Computed values

* BaCl4Zn (#60): r2SCAN+rVV10 mean vibrational wavenumber of the Ba sublattice 83 1/cm, mean vibrational wavenumber of the Zn sublattice 152 1/cm, mean vibrational wavenumber of the Cl sublattice 158 1/cm
* perovskite DyGaO3: r2SCAN mean vibrational wavenumber of the Dy sublattice 138 1/cm, mean vibrational wavenumber of the Ga sublattice 242 1/cm, mean vibrational wavenumber of the O sublattice 439 1/cm
* AlInS3 (#36): r2SCAN+rVV10 mean vibrational wavenumber of the In sublattice 128 1/cm, mean vibrational wavenumber of the Al sublattice 253 1/cm, mean vibrational wavenumber of the S sublattice 256 1/cm
* HfIn2Se3 (#11): r2SCAN+rVV10 first moment of the normalized phonon density of states 106 1/cm, Debye temperature from the mean phonon frequency 203 K, largest gap in the phonon spectrum 0 1/cm, energy of zero-point lattice vibrations 19.7 meV/atom, specific heat c_v at 298 K 0.226 kJ/(kg K)
* CrS4ScZn (#74): r2SCAN mean vibrational wavenumber of the Zn sublattice 144 1/cm, mean vibrational wavenumber of the Sc sublattice 220 1/cm, mean vibrational wavenumber of the Cr sublattice 221 1/cm, mean vibrational wavenumber of the S sublattice 262 1/cm
* F6SnSr (#148): r2SCAN mean vibrational wavenumber of the Sr sublattice 144 1/cm, mean vibrational wavenumber of the Sn sublattice 225 1/cm, mean vibrational wavenumber of the F sublattice 273 1/cm
* CdSeTeZn (#24): r2SCAN+rVV10 mean vibrational wavenumber of the Cd sublattice 98 1/cm, mean vibrational wavenumber of the Zn sublattice 140 1/cm, mean vibrational wavenumber of the Te sublattice 116 1/cm, mean vibrational wavenumber of the Se sublattice 148 1/cm
* CN2O2Y2 (#164): r2SCAN mean vibrational wavenumber of the Y sublattice 196 1/cm, mean vibrational wavenumber of the C sublattice 855 1/cm, mean vibrational wavenumber of the O sublattice 439 1/cm, mean vibrational wavenumber of the N sublattice 556 1/cm
* FePdSb2Ti2 (#122): r2SCAN first moment of the normalized phonon density of states 188 1/cm, Debye temperature from the mean phonon frequency 361 K, largest gap in the phonon spectrum 0 1/cm, energy of zero-point lattice vibrations 35.0 meV/atom, specific heat c_v at 298 K 0.277 kJ/(kg K)
* C4H9NaO7 (P-1): r2SCAN+rVV10 mean vibrational wavenumber of the Na sublattice 196 1/cm, mean vibrational wavenumber of the H sublattice 1671 1/cm, mean vibrational wavenumber of the C sublattice 888 1/cm, mean vibrational wavenumber of the O sublattice 443 1/cm
* TiCoRuAl (F-43m): r2SCAN mean vibrational wavenumber of the Ti sublattice 268 1/cm, mean vibrational wavenumber of the Co sublattice 220 1/cm, mean vibrational wavenumber of the Ru sublattice 204 1/cm, mean vibrational wavenumber of the Al sublattice 326 1/cm
* LaWN3 (R3c): r2SCAN mean vibrational wavenumber of the La sublattice 120 1/cm, mean vibrational wavenumber of the W sublattice 178 1/cm, mean vibrational wavenumber of the N sublattice 489 1/cm
* CrMn2O6Ta (#146): r2SCAN+U mean vibrational wavenumber of the Mn sublattice 186 1/cm, mean vibrational wavenumber of the Cr sublattice 310 1/cm, mean vibrational wavenumber of the Ta sublattice 173 1/cm, mean vibrational wavenumber of the O sublattice 438 1/cm
* CrMgO4 (#12): r2SCAN mean vibrational wavenumber of the Mg sublattice 298 1/cm, mean vibrational wavenumber of the Cr sublattice 456 1/cm, mean vibrational wavenumber of the O sublattice 451 1/cm
* FeSe2Tl (#12): r2SCAN+rVV10 mean vibrational wavenumber of the Tl sublattice 37 1/cm, mean vibrational wavenumber of the Fe sublattice 214 1/cm, mean vibrational wavenumber of the Se sublattice 129 1/cm
* C2K2Pt (#164): r2SCAN mean vibrational wavenumber of the K sublattice 110 1/cm, mean vibrational wavenumber of the Pt sublattice 100 1/cm, mean vibrational wavenumber of the C sublattice 646 1/cm
* double perovskite La2MgO6Zr: r2SCAN mean vibrational wavenumber of the La sublattice 129 1/cm, mean vibrational wavenumber of the Mg sublattice 323 1/cm, mean vibrational wavenumber of the Zr sublattice 238 1/cm, mean vibrational wavenumber of the O sublattice 383 1/cm
* BaAu2GeSe2S2 (C2): r2SCAN+rVV10 mean vibrational wavenumber of the Ba sublattice 68 1/cm, mean vibrational wavenumber of the Au sublattice 75 1/cm, mean vibrational wavenumber of the Ge sublattice 203 1/cm, mean vibrational wavenumber of the Se sublattice 150 1/cm, mean vibrational wavenumber of the S sublattice 249 1/cm
* CuO8P2Sr2 (#12): r2SCAN mean vibrational wavenumber of the Sr sublattice 133 1/cm, mean vibrational wavenumber of the Cu sublattice 218 1/cm, mean vibrational wavenumber of the P sublattice 640 1/cm, mean vibrational wavenumber of the O sublattice 498 1/cm
* Co7Nb2 (#69): r2SCAN first moment of the normalized phonon density of states 188 1/cm, Debye temperature from the mean phonon frequency 360 K, energy of zero-point lattice vibrations 34.9 meV/atom, specific heat c_v at 298 K 0.348 kJ/(kg K)
* Ag2In2S6Si (#9): r2SCAN mean vibrational wavenumber of the Ag sublattice 63 1/cm, mean vibrational wavenumber of the In sublattice 120 1/cm, mean vibrational wavenumber of the Si sublattice 397 1/cm, mean vibrational wavenumber of the S sublattice 249 1/cm
* MgPd2Sn (#225): r2SCAN mean vibrational wavenumber of the Mg sublattice 234 1/cm, mean vibrational wavenumber of the Pd sublattice 90 1/cm, mean vibrational wavenumber of the Sn sublattice 127 1/cm
* EuCuO2 (R-3m): r2SCAN first moment of the normalized phonon density of states 274 1/cm, Debye temperature from the mean phonon frequency 525 K, largest gap in the phonon spectrum 186 1/cm, energy of zero-point lattice vibrations 50.9 meV/atom, specific heat c_v at 298 K 0.337 kJ/(kg K)
* Ba2Sb2Zn (#72): r2SCAN+rVV10 mean vibrational wavenumber of the Ba sublattice 79 1/cm, mean vibrational wavenumber of the Zn sublattice 129 1/cm, mean vibrational wavenumber of the Sb sublattice 97 1/cm